carbon (Fd-3m, No. 227), Sb_C, charge 0, spin 1/2, about C3v symmetry, nucleus: C with 4 C at 1.54 Å, 4.65 Å from the atom with the most spin, mean of 3 alike
functional: r2SCAN on HSE06 geometries
remark: the cell is far too small for this state
Voronoi atomic spin population ρ: 0.006 electrons

amorphous phase of In-Ga-Zn-O with 5:1:6 cation stoichiometry, Zn atom (bonded to 4 O; 3.52 Å from the defect) at interstitial H (charge +1; as a hydroxyl; nearest metals Zn at 2.4 Å, Ga at 2.5 Å, In at 2.7 Å, In at 2.7 Å and In at 3.0 Å)
functional: LAK on r2SCAN geometries
remark: such values missed their lab check; a learned potential made the glass; includes a lasting rearrangement of the glass
⁶⁷Zn quadrupolar coupling constant C_Q: 17.9 MHz

polar orthorhombic hafnium(IV) oxide (Pca2_1, No. 29), V_O-Al_Hf complex, charge +2, spin 1/2, on the O site with 4 Hf at a mean 2.18 Å, about C1 symmetry, nucleus: O with 3 Hf at 2.05 to 2.25 Å, 2.62 Å from the atom with the most spin
functional: r2SCAN on HSE06 geometries
remark: the electron may be partly the host's own; in a test radical the isotropic part was over 25% off the all-electron value
¹⁷O hyperfine coupling (Axx + Ayy + Azz)/3: -18.5 MHz
uniaxial hyperfine constant b of the oxygen-17 nucleus (A∥ = a + 2b): -12.5 MHz

MeOH adsorbed on GaN(0001), with three F for every four top Ga atoms, associative (non-dissociative) adsorption at 0.95 nm⁻²
functional: r2SCAN+rVV10
remark: not checked against measurements; the slab has an unscreened polarization field; a bond of the surface opens
adsorption energy, negative when adsorption is favourable: -1.98 eV

α-quartz SiO2(10-10) with 7.6 vicinal silanols per nm², reaction O-H* + WF6 → O-WF5* + HF (first ligand exchange), 1.31 nm² cell
functional: ωB97M-V//r2SCAN+rVV10
remark: r2SCAN+rVV10 missed its lab check on barriers
activation energy from the adsorbed state: 0.63 eV
transition state energy with respect to the isolated reactants: 0.28 eV
Eb,rev referenced to the adsorbed products: 0.13 eV
maximum uphill energy along the full pathway through desorption, from any state to any later one: 0.63 eV

AlH(CH3) on Al/Rh-terminated RhAl(110) with 7.9 preadsorbed CH3 per nm², 1.01 nm² of surface per periodic cell
functional: rev-vdW-DF2
remark: the surface itself rearranges; the layer rearranges into a higher form than its reference, and a lower one may exist
nearest surface Rh distance from adsorbate Al: 2.39 Å
shortest bond between an Al atom of the adsorbate and an Al atom of the surface: 2.92 Å
nearest surface Rh distance from adsorbate H: 1.65 Å
Al–C bond length in the adsorbate: 1.96 Å
C–H bond length in the adsorbate: 1.10 Å
Al–H bond length in the adsorbate: 1.89 Å

non-crystalline In-Zn oxide of metal composition In:Zn = 1:1, O atom (bonded to 4 In; to 3 In without the defect; 2.56 Å from the defect) at an O vacancy with one H 3.4 Å away (charge -1; as H on metal; the missing O was bonded to 3 In and 1 Zn; the metals nearest to the vacant site are Zn at 1.6 Å, In at 1.9 Å, In at 1.9 Å, In at 2.8 Å and In at 3.4 Å)
functional: DFT (r2SCAN)
remark: such values missed their lab check; a learned potential made the glass; it may ionize in a larger cell; metals trap two of the electrons, and in HSE06 such forms are almost never as stable as charge +1
C_Q (e²qQ/h) of ¹⁷O: 2.30 MHz
electric field gradient asymmetry parameter: 0.37

gas-phase dissociative electron attachment e⁻ + YCl2(NHtBu) → YCl(NHtBu)⁻ + Cl
functional: r2SCAN-D4//ωB97X-D3(BJ)
remark: not checked against measurements
thermochemical reaction threshold ΔE(0 K): 4.48 eV

the gas-phase oxidative addition Ir(Me-amd)(CO)2 + SiH2Cl2 → Ir(Me-amd)(SiH2Cl)Cl(CO)2, Me-amd: N,N'-dimethylacetamidinate
functional: ωB97M-V//ωB97X-D3(BJ)
remark: this method missed its lab check on transition metals' reaction enthalpies; the path may end in a higher isomer of the product
ΔrH(298 K): -48.6 kJ/mol
ΔG_rxn (100 °C, 1 bar): 21.6 kJ/mol
ΔG_rxn (200 °C, 1 bar): 40.6 kJ/mol
ΔG_rxn (300 °C, 1 bar): 59.4 kJ/mol
ΔG_rxn (400 °C, 1 bar): 78.0 kJ/mol

the reaction Mo(CO)2(NO)* → Mo(CO)2* + NO* on Mo(110)
functional: harmonic transition-state theory on RPBE//rev-vdW-DF2
remark: the barrier may be far too high, as the path may not begin at the reactant's lowest pose; no saddle, as the path falls straight to the products
log10 of the forward rate constant in s⁻¹ at 200 °C: 4.9
log10 of the forward rate constant in s⁻¹ at 300 °C: 6.2
log10 of the forward rate constant in s⁻¹ at 400 °C: 7.1
log10 of the reverse rate coefficient in s⁻¹ per surface site at 300 °C, for unit coverages of the reacting species: 6.5

reaction Ni(CH3NC(CH3)NCH2)(Me-amd)* → Ni(Me-amd)* + CH3NC(CH3)NCH2* on Ni/Si-terminated NiSi(010) (axes b < a < c), Me-amd: N,N'-dimethylacetamidinate
functional: r2SCAN+rVV10//rev-vdW-DF2
remark: this method puts whole depositions too far uphill; the surface itself rearranges
ΔrE for separately adsorbed species: -1.56 eV

orthorhombic (Pca2_1) Hf0.5Zr0.5O2(001) ferroelectric capacitor with N-terminated TiN(111) electrodes at zero bias, 6 cation planes thick, ordered alloy, rock-salt TiN strained to fit the film, abrupt single-domain model, polarization counted from cubic fluorite, at the interface that the polarization points away from
functional: r2SCAN+rVV10
remark: not checked against measurements; an electrode reconstructed
interfacial Zr–Ti contact density (Zr in the film, Ti in the electrode): 6.3 per nm²
shortest contact distance between film Zr and electrode Ti atoms: 3.31 Å
average Zr–Ti contact length (Zr in the film, Ti in the electrode): 3.71 Å

bare amorphous InGaZnO4, one impact of a neutral 25 eV Ar atom, incident along the normal, aimed at a point 0.1 Å from the middle of the widest gap between the top atoms, on a line that passes 1.13 Å from O 1.8 Å below the top and 1.83 Å from Zn 2.4 Å below the top, slab at 0 K, depths below the host's highest atom, negative above it
functional: r2SCAN molecular dynamics
remark: one trajectory, not a mean; a learned potential made the glass
depth coordinate of the projectile at time 43.9 fs: 2.28 Å
depth coordinate of the projectile at time 53 fs: 2.63 Å
depth coordinate of the projectile at time 74.9 fs: 3.08 Å
depth coordinate of the projectile at time 110.2 fs: 2.72 Å
depth coordinate of the projectile at time 193.8 fs: 1.19 Å
depth coordinate of the projectile at time 298 fs: -0.88 Å

the reaction CoCl2* → CoCl* + Cl* on Al/Co-terminated CoAl(110) precovered with 3.3 CH3CH(CH2)CH3 per nm², 0.91 nm² cell
functional: rev-vdW-DF2
remark: this method missed its lab check on clean surfaces' barriers; the saddle has no imaginary mode on a rigid slab; the barrier may be too low, as DFT didn't follow the whole path
Ea from the adsorbed reactant: 0.22 eV
reverse reaction barrier with respect to separately adsorbed products: 1.26 eV
energy of the activated complex relative to the reactant in the gas phase: -2.79 eV

monoclinic zirconium(IV) oxide, Ni_Zr, net magnetization 2 μB (q = -2), 1 μB (q = -3)
functional: HISS
remark: this method missed its lab check
charge-state transition level (2−/3−) referenced to the VBM: 5.82 eV
charge-state transition level (2−/3−) under the CBM: 0.32 eV

Si2H6* → SiH3SiH2* + H* over Si-terminated tetragonal WSi2(112) in the presence of 4.0 N(CH3)2 per nm², 1.24 nm² of surface per periodic cell
functional: r2SCAN+rVV10//rev-vdW-DF2
remark: not checked against measurements
ΔrE for separately adsorbed species: -0.80 eV